Simulation summary

| formula | case | functional | remark | ΔEB(Ba 3d) relative to Ba_Hf (q = -2) [eV] |
|---|---|---|---|---|
| m-HfO2 | nitrogen-barium pair (N_O–Ba_Hf), charge +3, on the O site with 3 Hf at 2.04 to 2.14 Å, atom: Ba with 9 O at 2.31 to 3.19 Å and 1 N at 2.82 Å, part of the defect | PBEsol ΔSCF on r2SCAN geometries | such values missed their lab check, which had only other elements | 2.97 |